First-principles data

[LAK ΔSCF on r²SCAN geometries] InGaZnO₄ in the amorphous state, O atom (neighbours Ga at 1.84 Å (which has 4 O), Ga at 2.09 Å (5 O), Zn at 2.25 Å (5 O), In at 2.25 Å (6 O)), defect-free, quenched sample 1 (remark: not checked against measurements; a learned potential made the glass): ΔE_B(O 1s) with respect to the pristine-film O average = -0.20 eV
[r²SCAN ΔSCF] amorphous In-Ga-Zn-O (In:Ga:Zn = 1:1:4), O atom (of a hydroxyl; neighbours Ga at 1.94 Å (which has 4 O), Zn at 2.06 Å (4 O), In at 2.57 Å (6 O); H at 0.970 Å; 0.97 Å from the defect) at interstitial H (charge -1; as a hydroxyl; nearest metals Ga at 2.5 Å, Zn at 2.7 Å, In at 2.8 Å, Ga at 3.4 Å and Zn at 3.6 Å) (remark: a learned potential made the glass; metals trap two of the electrons, and in HSE06 such forms are almost never as stable as charge +1; includes a lasting rearrangement of the glass; without the cell's charged background, about 0.2 eV higher per unit of positive charge): ΔE_B(O 1s) with respect to the pristine-film O average = 2.29 eV
[HSE06 ΔSCF on r²SCAN geometries] alpha-quartz SiO₂, complex formed by S at the O position and a Si monovacancy, charge 0, atom: O with 1 S at 1.62 Å and 1 Si at 1.69 Å, 1.5 Å from the defect (remark: such values missed their lab check): ΔBE(O 1s) vs. defect-free bulk = 0.95 eV
[PBEsol ΔSCF on r²SCAN geometries] monoclinic HfZrO₄ (Pc), complex formed by Al at the Hf position and an O monovacancy, polar orthorhombic phase, Hf and Zr in alternate (001) planes, charge -1, on the O site with 2 Hf at 2.13 to 2.25 Å and 2 Zr at 2.13 to 2.26 Å, atom: O with 1 Al at 1.93 Å, 2 Zr at 2.06 to 2.26 Å and 1 Hf at 2.57 Å, 1.9 Å from the defect (remark: such values missed their lab check): oxygen 1s core-electron binding energy minus its value at the same site in the defect-free lattice = -0.51 eV, O 1s core-level binding energy shift relative to the average over O sites in the perfect crystal = -0.28 eV
[r²SCAN ΔSCF] beta-Ga₂O₃, Li interstitial, charge +1, atom: O with 1 Li at 1.75 Å and 3 Ga at 1.89 to 1.99 Å, 1.8 Å from the defect (remark: such values missed their lab check): oxygen 1s core-electron binding energy minus its value at the same site in the defect-free lattice = 0.66 eV, O 1s core-level binding energy shift relative to the average over O sites in the perfect crystal = 0.43 eV, initial-state O 1s binding-energy shift with respect to the corresponding site in the pristine crystal = 0.57 eV, ΔE_B(O 1s) due to final-state effects (vs. the same site in the pristine host) = 0.09 eV
[r²SCAN ΔSCF] amorphous In-Ga-Zn oxide (In:Ga:Zn = 1:4:1), O atom (of those within 4 Å) whose 1s level changes most at an O vacancy (charge +2) (remark: not checked against measurements; a learned potential made the glass; without the cell's charged background, about 0.2 eV higher per unit of positive charge; some sites include a lasting rearrangement of the glass): O 1s ⟨ΔE_b⟩ over 8 sites (zero at the mean O binding energy of the film without defects) = 0.30 eV, XPS binding-energy shift of O 1s from the oxygen average in the defect-free film (lowest value among 8 sites) = -0.64 eV, O 1s core-level binding energy shift relative to the O average in the defect-free film (maximum over 8 sites) = 1.24 eV
[PBEsol ΔSCF on r²SCAN+rVV10 geometries] pristine platinum (111) substrate, O atom (in ClMoO2; bonded to Mo, and to Pt of the surface) of the adsorbed product of the step MoO2Cl2 → MoO2Cl* + Cl*, coverage 0.94 per nm² (remark: not checked against measurements; the program warned about the relaxation's electronic state; the product may have lower forms): BE(O 1s) + Φ(adsorbate-free surface) − BE(O 1s, O bonded to Mo in MoO₂Cl₂ gas) = -2.64 eV
[r²SCAN ΔSCF] amorphous In-Ga-Zn-O (In:Ga:Zn = 4:1:1), O atom (neighbours Ga at 1.81 Å (which has 4 O), Ga at 1.87 Å (4 O), Zn at 1.95 Å (4 O)), defect-free, quenched sample 2 (remark: not checked against measurements; a learned potential made the glass): ΔE_B(O 1s) with respect to the pristine-film O average = 0.64 eV